{"compound": "K3V2O6", "space_group": "I4/mmm", "method": "r2SCAN+U", "max. atomic moment [Bohr magnetons]": 0.62, "net magnetization [T]": 0.00, "ferromagnetic stabilization energy relative to the lowest competing magnetic order [meV per magnetic atom]": -54.9}
{"compound": "Ni2CrS4", "space_group": "Imma", "system": "(001) surface", "method": "DFT (r2SCAN)", "work function [eV]": 5.53}
{"compound": "CaPd6TiSe2S6", "space_group": "R-3, no. 148", "system": "(12-32) facet", "method": "DFT (r2SCAN)", "specific surface energy [J/m2]": 0.64}
{"compound": "WOI2", "space_group": "P-1, no. 2", "method": "r2SCAN+rVV10", "volumetric mass density [g/cm³]": 5.81, "energy relative to competing phases [meV atom⁻¹]": 53, "cohesive energy per atom [eV per atom]": 4.41, "DOS at EF [per eV per atom]": 0.11}